## Zr2CS MAX phase, (11-20) face, 5.1 Å film
r2SCAN results
vacuum work function: 3.25 eV

## Al2Ti, (010)-cut slab, about 12 Å thick, with Ir for the outermost Al
PBE results
vacuum work function: 4.10 eV

## ordered W0.5Mo0.5O3, Nb incorporated on the W sublattice in a sheet, 1 in 4
PBE results
remark: doubtful
vacuum work function: 9.09 eV

## orthorhombic FeTiB2 (Pmn21), (100) face, 6.0 Å film
r2SCAN results
remark: not the ground state; doubtful
vacuum work function: 4.27 eV

## trigonal BiNbCl (P3m1), freestanding sheet, 4 layers
SCAN results
remark: doubtful
vacuum work function: 4.02 eV

## orthorhombic W7Ti (Cmmm), (010) face, 8.9 Å film
r2SCAN results
vacuum work function: 4.83 eV

## rock-salt ZnO (Fm-3m), (110) face, 7.6 Å film
PBEsol results
vacuum work function: 5.01 eV
measured: ZnO (P63mc): work function = 4.45 eV (bulk, approximate)

## monoclinic NiRuSi2 (P21), (001) face, 9.1 Å film
PBE results
vacuum work function: 4.35 eV

## CdI2-type FeBr2 (P-3m1), sheet, 3 layers
LDA results
vacuum work function: 5.37 eV

## NbSiAs, (100) film, about 10 Å thick, with Sn for the outermost As
PBE results
vacuum work function: 4.38 eV

## orthorhombic W2V (Fmmm), (001) face, 6.5 Å film
PBEsol results
vacuum work function: 4.97 eV

## L12 PdCu3 (Pm-3m), (111) surface, 4.3 Å film
PW91 results
vacuum work function: 4.94 eV

## rhombohedral NiCoSi4 (R-3m), (11-20) face, 7.6 Å film
PBE results
vacuum work function: 4.94 eV

## ordered Ba0.8Sr0.2, (100)-cut slab, about 11 Å thick ({210} on the underlying cubic axes)
revPBE results
vacuum work function: 0.56 eV

## rhombohedral ordered Ta0.25Nb0.75C (R-3m), (11-20) face, 4.7 Å film
r2SCAN results
vacuum work function: 3.96 eV

## orthorhombic PtZrSi (Pnma), (010) face, 7.8 Å film
PBEsol results
vacuum work function: 4.49 eV